{"formula": "BaRuRhP2", "sg": "I-4m2", "case": "neutral point defect B(i), supercell of 25 atoms", "xc": "DFT (LDA)", "average DOS within approximately ±0.4 eV of the Fermi level [states/eV per atom]": 0.341}
{"formula": "Ta2WGe3Si3", "sg": "C2", "xc": "DFT (r2SCAN)", "average DOS within approximately ±0.4 eV of the Fermi level [states/eV per atom]": 0.276}
{"formula": "Pt5Ag", "sg": "P4/mmm", "case": "neutral point defect V(Ag), supercell of 24 atoms", "xc": "DFT (PBEsol)", "average DOS within approximately ±0.4 eV of the Fermi level [states/eV per atom]": 1.301}
{"formula": "In2Al3O8", "sg": "C2/m", "xc": "DFT (r2SCAN)", "average DOS within approximately ±0.4 eV of the Fermi level [states/eV per atom]": 0.536}
{"formula": "MgAg5Ga6", "sg": "C2/m", "case": "neutral Mg-on-Ag antisite (next to 6 Ag and 6 Ga), 36-atom cell", "xc": "r²SCAN+SOC", "average DOS within approximately ±0.4 eV of the Fermi level [states/eV per atom]": 0.321}
{"formula": "YPd7Si2", "sg": "I4/mmm", "xc": "SCAN+rVV10", "average DOS within approximately ±0.4 eV of the Fermi level [states/eV per atom]": 0.286}
{"formula": "Hf3Mn2Ir", "sg": "P4/mmm", "case": "Ni substituting for Mn, 1 in 8", "xc": "DFT (r2SCAN)", "average DOS within approximately ±0.4 eV of the Fermi level [states/eV per atom]": 0.649, "M_tot per cell [μB]": 0.000, "maximum site-projected spin moment [μB]": 0.000}
{"formula": "RuNiSi", "sg": "P3m1", "case": "point defect Mn(Ni) (next to 3 Ni, 6 Ru and 5 Si), 1-in-12 replacement", "xc": "DFT (r2SCAN)", "average DOS within approximately ±0.4 eV of the Fermi level [states/eV per atom]": 0.540, "spin polarization near the Fermi level [%]": 0.21, "M_tot per cell [μB]": 3.109, "maximum site-projected spin moment [μB]": 3.269}